First-principles data

Calculations on the gas-phase DI channel e⁻ + TiF2(OH) → 2e⁻ + TiF(OH)⁺ + F with ωB97M-V//ωB97X-D3(BJ) (remark: not checked against measurements) yield a thermochemical threshold energy at 0 K of 13.58 eV.